Calculated properties

## Al4Ga8C3 [C2, #5]
DFT-PBE results
density of states N(E) averaged over approximately EF ± 0.4 eV: 0.256 states/eV per atom

## Nb3CN2 [P-6m2, #187]
DFT-PBEsol results
density of states N(E) averaged over approximately EF ± 0.4 eV: 0.388 states/eV per atom

## Ag2CdTiO4 [P-3m1, #164], Zr-on-Ti substitution, on 1 of 4 sublattice sites
DFT-PBE results
density of states N(E) averaged over approximately EF ± 0.4 eV: 0.700 states/eV per atom

## HfZrVN3 [P3m1, #156], Ti-on-Zr substitution, on 1 of 4 sublattice sites
DFT-PBEsol results
remark: doubtful: the cells may differ in a second way, such as a distortion that only some of them made, so their differences needn't come from the stated change
density of states N(E) averaged over approximately EF ± 0.4 eV: 0.449 states/eV per atom

## MnFe6Co [Amm2]
DFT-PBEsol results
density of states N(E) averaged over approximately EF ± 0.4 eV: 1.022 states/eV per atom
spin polarization near the Fermi level: 33.27 %
maximum local spin moment: 2.323 μ_B

## hcp Sc [P6_3/mmc, #194]
LAK results
density of states N(E) averaged over approximately EF ± 0.4 eV: 1.546 states/eV per atom

## Pt3Al [P4/mbm, #127], Zn-on-Pt substitution (site 1 of 3), doped with 4.17% zinc
DFT-r2SCAN results
density of states N(E) averaged over approximately EF ± 0.4 eV: 0.432 states/eV per atom

## WMoN2 [P6_3/mmc, #194], Zr-on-W substitution, on 1 of 8 sublattice sites
DFT (LDA) results
density of states N(E) averaged over approximately EF ± 0.4 eV: 0.404 states/eV per atom